Calculations on Cl substituting for Ru at the Σ5 (310)[001] symmetric tilt grain boundary in CsCl-type RuAl (one solute atom per 0.84 nm²) with PBEsol (remark: not checked against measurements) yield a ΔE_seg for the lowest-energy segregation site, bulk RuAl substitutional reference (negative = attractive) of -1.78 eV.